formula & system & theory & remark & nickel 2p3/2 electron binding energy below the Fermi level after calibration against a single experimental peak [eV] & binding energy offset of the nickel 2p3/2 photoemission peak from the substrate's own peak [eV] & initial-state contribution to the substrate-referenced nickel 2p3/2 binding-energy shift [eV] & final-state (screening) contribution to the Ni 2p3/2 binding energy shift from the substrate line [eV] \\
\hline
pristine NiAl (110) facet & surface Ni atom (bonded to 6 Al and 4 Ni, and to Cl of the adsorbate; 0.2 Å below the adsorbate-free surface's top heavy atom; one of 2 alike) beside reacted SiHCl3 (split into Cl2HSi (on Ni) and Cl (on Al and Ni)), coverage 1.08 per nm² & r²SCAN ΔSCF on r²SCAN+rVV10 geometries & its lab check passed, but had no case like this; other products may be lower & 852.45 & -0.42 & -0.37 & -0.05 \\